Simulation summary

DFT (r2SCAN) predicts that Mn₃C₂(0001) (R-3c, #167) (8.8 Å film) has a net magnetic moment of 1.50 μB/atom.
hybrid DFT (HSE06) predicts that Cu4MnTe4 (I-42m) has a net magnetic moment of 0.39 μB/atom.
BEEF-vdW gives the (110) surface of FeCo4 (I4/m) (13.2 Å film) a net magnetic moment of 1.93 μB/atom.
DFT (PBEsol) gives the (001) surface of FeCo6Ni5 (Immm) (5.2 Å film) a net magnetic moment of 1.39 μB/atom.
DFT (PBEsol) predicts that Co₄Cr₅Mn₃Ge₄ (P-43m, #215) (remark: doubtful) has a net magnetic moment of 0.44 μB/atom.
HSE06+D3(BJ) predicts that a freestanding sheet of VHf₃Se₆Te₂ (Pm, #6) (1 layer) has a net magnetic moment of 0.13 μB/atom.
DFT (PBEsol) gives Ni₃CoFe₂(11-20) (P-3m1, #164) (3.7 Å film) a net magnetic moment of 1.61 μB/atom.
DFT (PBEsol) gives a (110) film of ErPd2Sn (about 9 Å thick, with Li for the outermost Er) (remark: doubtful) a net magnetic moment of 0.32 μB/atom.
hybrid DFT (HSE06) predicts that Ga₃Mn₃PtPd₂Ba₃ (Cm, #8) has a net magnetic moment of 1.01 μB/atom.
hybrid DFT (HSE06) predicts that AlZn₄Ti₅(110) (P4/mmm, #123) (4.0 Å film) has a net magnetic moment of 0.62 μB/atom.
optB86b-vdW gives a freestanding sheet of PdVTe₄ (Cm, #8) (2 layers) a net magnetic moment of 0.13 μB/atom.
r2SCAN+rVV10 predicts that Ni₄Pt₄Fe(110) (I4/mmm, #139) (11.1 Å film) has a net magnetic moment of 0.91 μB/atom.
r2SCAN+rVV10 gives Cr₃NAs(100) (I4/mcm, #140) (5.3 Å film) (remark: doubtful: the cells may be in different spin or electronic states, so their differences needn't come from the stated change) a net magnetic moment of 0.80 μB/atom.
hybrid DFT (HSE06) gives IrRb₄O₄(100) (I4/m, #87) (8.2 Å film) (remark: not the ground state) a net magnetic moment of 0.33 μB/atom.
HSEsol predicts that VTiO₄(110) (C222₁, #20) (9.2 Å film) has a net magnetic moment of 0.17 μB/atom.
DFT (r2SCAN) predicts that TiYGe(100) (I4/mmm, #139) (6.0 Å film) has a net magnetic moment of 0.55 μB/atom.
DFT (PBEsol) gives the (100) surface of MnFe5Ni6 (C2/m) (6.1 Å film) a net magnetic moment of 1.67 μB/atom.
HISS predicts that MnY₂AsO₈(100) (I-4m2, #119) (10.6 Å film) has a net magnetic moment of 0.17 μB/atom.
DFT (r2SCAN) gives the (11-20) surface of FrOsF6 (R-3) (12.1 Å film) a net magnetic moment of 0.38 μB/atom.
DFT (r2SCAN) gives NiCo₃(11-20) (R-3m, #166) (6.1 Å film) a net magnetic moment of 1.60 μB/atom.
DFT (PBEsol) predicts that Pb₄Ru₂CaSrO₁₂ (P-1, #2) has a net magnetic moment of 0.16 μB/atom.
DFT (PBEsol) predicts that a (110)-cut slab of MoWGe₄ (about 9 Å thick, with V for the outermost Mo) has a net magnetic moment of 0.15 μB/atom.
BEEF-vdW gives BiInCuCo(010) (Pmc2₁, #26) (5.5 Å film) a net magnetic moment of 0.17 μB/atom.
DFT (r2SCAN) predicts that Pd₅V₂(001) (C2/c, #15) (10.4 Å film) has a net magnetic moment of 0.49 μB/atom.